## monoclinic Hf2 O8 Ti1 Zr1 in P2
PBE results
remark: doubtful
harmonic mean of the directional hole effective masses: 2.946 m0

## monoclinic Fe1 P2 S6 V1 in C2, under biaxial strain of +1% in the (001) plane
r2SCAN+rVV10 results
maximum local spin moment: 3.304 μB